## CaO₁₁Ti₅ [Pnma, No. 62]
HSE06 results
lowest E_f (antisite pair): 2.56 eV

## AuRh₂Zr [P4/mmm, No. 123], (111) surface
r2SCAN results
electron work function: 4.73 eV